Calculated properties

When tetragonal GdRu2SiP [I4mm] is calculated with r²SCAN, the Bader partial charge averaged over Gd sites is 1.64 e, the Bader partial charge averaged over Ru sites is -0.68 e, the Bader partial charge averaged over Si sites is 0.44 e and the Bader partial charge averaged over P sites is -0.72 e.
When trigonal BiRh2Te3 [P-3m1] is calculated with r2SCAN+rVV10, the Bader partial charge averaged over Bi sites is 0.64 e, the Bader partial charge averaged over Rh sites is -0.33 e and the Bader partial charge averaged over Te sites is 0.00 e.
We ran r²SCAN on CrRhIr [I4mm] and found that its Bader partial charge averaged over Cr sites is 0.92 e, its Bader partial charge averaged over Rh sites is -0.38 e and its Bader partial charge averaged over Ir sites is -0.54 e.
We ran r²SCAN on orthorhombic Zr3Zn5 [Cmmm] and found that its Bader partial charge averaged over Zr sites is 1.21 e and its Bader partial charge averaged over Zn sites is -0.73 e.
When SrPd4GaSn2 [R-3m] is calculated with r²SCAN, the Bader partial charge averaged over Sr sites is 1.42 e, the Bader partial charge averaged over Pd sites is -0.69 e, the Bader partial charge averaged over Ga sites is 0.64 e and the Bader partial charge averaged over Sn sites is 0.35 e.
We ran r2SCAN+rVV10 on orthorhombic CuInZrTe3 [Pnma] and found that its Bader partial charge averaged over Cu sites is 0.14 e, its Bader partial charge averaged over In sites is 0.61 e, its Bader partial charge averaged over Zr sites is 1.74 e and its Bader partial charge averaged over Te sites is -0.83 e.
When orthorhombic LiGdSi2 [Pnma] is calculated with r²SCAN, the Bader partial charge averaged over Li sites is 0.84 e, the Bader partial charge averaged over Gd sites is 1.47 e and the Bader partial charge averaged over Si sites is -1.16 e.
We ran r²SCAN on monoclinic Ta4V2C3As3 [C2/c] and found that its Bader partial charge averaged over Ta sites is 1.66 e, its Bader partial charge averaged over V sites is 1.30 e, its Bader partial charge averaged over C sites is -1.95 e and its Bader partial charge averaged over As sites is -1.13 e.
We ran r²SCAN on tetragonal CaIrSn5 [P4/mmm] and found that its Bader partial charge averaged over Ca sites is 1.36 e, its Bader partial charge averaged over Ir sites is -1.26 e and its Bader partial charge averaged over Sn sites is -0.02 e.
When monoclinic WNi2RhPt [P2_1/m] is calculated with r²SCAN, the Bader partial charge averaged over W sites is 1.07 e, the Bader partial charge averaged over Ni sites is -0.11 e, the Bader partial charge averaged over Rh sites is -0.21 e and the Bader partial charge averaged over Pt sites is -0.64 e.
When orthorhombic PdAuAl [Cmcm] is calculated with r²SCAN, the Bader partial charge averaged over Pd sites is -0.93 e, the Bader partial charge averaged over Au sites is -1.11 e and the Bader partial charge averaged over Al sites is 2.04 e.
We ran r²SCAN on copper oxoselenite-II and found that its Bader partial charge averaged over Cu sites is 1.19 e, its Bader partial charge averaged over Se sites is 2.07 e and its Bader partial charge averaged over O sites is -1.11 e.
When RaSrTa2O7 [Immm] is calculated with r²SCAN, the Bader partial charge averaged over Ra sites is 1.68 e, the Bader partial charge averaged over Sr sites is 1.64 e, the Bader partial charge averaged over Ta sites is 3.01 e and the Bader partial charge averaged over O sites is -1.33 e.
When monoclinic Sr2PbF8 [Cm] is calculated with r²SCAN, the Bader partial charge averaged over Sr sites is 1.75 e, the Bader partial charge averaged over Pb sites is 2.53 e and the Bader partial charge averaged over F sites is -0.75 e.
We ran r²SCAN on cubic CoSnGe [F-43m] and found that its Bader partial charge averaged over Co sites is -0.43 e, its Bader partial charge averaged over Sn sites is 0.51 e and its Bader partial charge averaged over Ge sites is -0.08 e.
When rhombohedral Pt2BrCl [R3m] is calculated with r2SCAN+rVV10, the Bader partial charge averaged over Pt sites is 0.29 e, the Bader partial charge averaged over Br sites is -0.20 e and the Bader partial charge averaged over Cl sites is -0.39 e.
When orthorhombic DyCrB4 [Pbam] is calculated with r²SCAN, the Bader partial charge averaged over Dy sites is 1.66 e, the Bader partial charge averaged over Cr sites is 0.90 e and the Bader partial charge averaged over B sites is -0.64 e.
We ran r²SCAN on tetragonal UAu2Sn [I4/mmm] and found that its Bader partial charge averaged over U sites is 1.69 e, its Bader partial charge averaged over Au sites is -0.94 e and its Bader partial charge averaged over Sn sites is 0.20 e.
When tetragonal Y12Al7P [I4/mcm] is calculated with r²SCAN, the Bader partial charge averaged over Y sites is 1.40 e, the Bader partial charge averaged over Al sites is -2.10 e and the Bader partial charge averaged over P sites is -2.05 e.
When monoclinic La6RuSe5 [C2/m] is calculated with r2SCAN+rVV10, the Bader partial charge averaged over La sites is 1.53 e, the Bader partial charge averaged over Ru sites is -2.05 e and the Bader partial charge averaged over Se sites is -1.42 e.
We ran r²SCAN on tetragonal LaTcSi [P4/nmm] and found that its Bader partial charge averaged over La sites is 1.26 e, its Bader partial charge averaged over Tc sites is -0.67 e and its Bader partial charge averaged over Si sites is -0.58 e.
We ran r2SCAN+rVV10 on monoclinic Dy(H2PO2)3 [C2/m] and found that its Bader partial charge averaged over Dy sites is 2.35 e, its Bader partial charge averaged over H sites is -0.57 e, its Bader partial charge averaged over P sites is 3.44 e and its Bader partial charge averaged over O sites is -1.55 e.
We ran r2SCAN+rVV10 on zircosulfate (Zr(SO4)2·4H2O) and found that its Bader partial charge averaged over Zr sites is 2.86 e, its Bader partial charge averaged over H sites is 0.66 e, its Bader partial charge averaged over S sites is 4.12 e and its Bader partial charge averaged over O sites is -1.37 e.
We ran r²SCAN on Li4MnTi3S8 [R-3m] and found that its Bader partial charge averaged over Li sites is 0.90 e, its Bader partial charge averaged over Mn sites is 1.29 e, its Bader partial charge averaged over Ti sites is 1.79 e and its Bader partial charge averaged over S sites is -1.29 e.
We ran r²SCAN on hexagonal Sc2SbSe [P-6m2] and found that its Bader partial charge averaged over Sc sites is 1.56 e, its Bader partial charge averaged over Sb sites is -1.65 e and its Bader partial charge averaged over Se sites is -1.47 e.
When orthorhombic Sr4Rh3Zn [Pmm2] is calculated with r²SCAN, the Bader partial charge averaged over Sr sites is 1.26 e, the Bader partial charge averaged over Rh sites is -1.43 e and the Bader partial charge averaged over Zn sites is -0.72 e.
When rhombohedral PdPtCu2 [R3m] is calculated with r²SCAN, the Bader partial charge averaged over Pd sites is -0.22 e, the Bader partial charge averaged over Pt sites is -0.33 e and the Bader partial charge averaged over Cu sites is 0.27 e.
When La2Cu3ZnAl4 [P-4m2] is calculated with r²SCAN, the Bader partial charge averaged over La sites is 1.46 e, the Bader partial charge averaged over Cu sites is -1.75 e, the Bader partial charge averaged over Zn sites is -1.08 e and the Bader partial charge averaged over Al sites is 0.85 e.
When orthorhombic La4BiSbN [Cmcm] is calculated with r2SCAN+rVV10, the Bader partial charge averaged over La sites is 1.35 e, the Bader partial charge averaged over Bi sites is -1.77 e, the Bader partial charge averaged over Sb sites is -1.88 e and the Bader partial charge averaged over N sites is -1.76 e.
When monoclinic CdZn2AsI3 [Pm] is calculated with r2SCAN+rVV10, the Bader partial charge averaged over Cd sites is 0.68 e, the Bader partial charge averaged over Zn sites is 0.69 e, the Bader partial charge averaged over As sites is -0.74 e and the Bader partial charge averaged over I sites is -0.44 e.
When Na8PbO6 [R-3] is calculated with r²SCAN, the Bader partial charge averaged over Na sites is 0.83 e, the Bader partial charge averaged over Pb sites is 1.92 e and the Bader partial charge averaged over O sites is -1.43 e.
When CuMnS2 [Pmma] is calculated with r²SCAN, the Bader partial charge averaged over Cu sites is 0.55 e, the Bader partial charge averaged over Mn sites is 1.31 e and the Bader partial charge averaged over S sites is -0.93 e.